| crystal | system | method | remark | ΔEr averaged over coverage from 0 to this value [eV] |
|---|---|---|---|---|
| H-capped 4H-SiC(000-1) with 1.0 H per nm² swapped for Cl (one H on every top C before exchange) | reaction H(surface) + HCl(g) → Cl(surface) + H2(g), lateral cell area of 0.98 nm² | rev-vdW-DF2//r2SCAN+rVV10 | r2SCAN+rVV10 missed its lab check on metals; on the hexagonally stacked one of this polytype's two terraces | 0.57 |